First-principles data

Q: What does LDA give for ordered Hf₀.₇₅Zr₀.₂₅O₂ [#215]?
A: The lowest optical phonon at the zone centre (negative if imaginary) is -88.64 cm⁻¹.

Q: What does r2SCAN give for zinc-blende BeS [F-43m] (+2% biaxial strain in the (110) plane, other dimensions held) (remark: without LO-TO splitting)?
A: The highest zone-center phonon frequency is 542 cm⁻¹.